Simulation summary

Within HSE06@PBE, monoclinic ordered Mg0.5Zn0.5MoO4 in No. 3 ([010], [001] shear strain component = +1.5%) is found to have a computed band gap of 4.22 eV.
In2Al2PAs3 in Cmm2 (+3% biaxial strain in the (001) plane) was studied in LDA, where its computed band gap equals 0.63 eV.
Within mBJ, monoclinic Ag2InAsS4 in No. 5 (remark: doubtful: the cells may differ in a second way, such as a distortion that only some of them made, so their differences needn't come from the stated change) is found to have a computed band gap of 1.62 eV.
monoclinic C6H12 in No. 14 (pressurized to 1 GPa) was studied in non-SCC DFTB+LJ (tight binding), where its computed band gap equals 14.95 eV.